The gallium monovacancy (V_Ga) in beta-gallium sesquioxide (octahedral Ga site, -3 charge state, free-carrier scattering neglected, defect concentration 1×10²⁰ cm⁻³, directionally averaged) was studied in PBEsol (partly with r²SCAN force constants) + T-matrix and Boltzmann transport (remark: the same calculation in r2SCAN missed its lab check on dopants that give free carriers; the defect's scattering is probably a little low; a lower structure may have been missed; this charge state may not be the stable one), where its κ_lat(200 K) equals 18.2 W/m-K, its κ_lat(400 K) equals 9.73 W/m-K and its κ_lat(600 K) equals 6.78 W/m-K. Within HSE06 (partly with r²SCAN force constants) + T-matrix and Boltzmann transport, a P dopant on a Si site in 4H-carborundum (space group P6_3mc) (4H polytype, quasicubic silicon site, +1 charge state, defect density 1 × 10²⁰ cm⁻³, without phonon-electron scattering, orientational average) (remark: the same calculation in r2SCAN missed its lab check on dopants that give free carriers; the defect's scattering is probably a little low) is found to have a κ_lat(200 K) of 948 W/m-K, a κ_lat(400 K) of 289 W/m-K and a κ_lat(600 K) of 168 W/m-K.